We ran DD-r2SCANH with spin-orbit coupling on NbTiBaNaO6 (R3m) and found that its excess of the least direct gap over the band gap by DD-r2SCANH is 0.00 eV.
When Bi2Ti2O7 (Cc) is calculated with DFT (r2SCAN), the volume is 13.0 Å³/atom.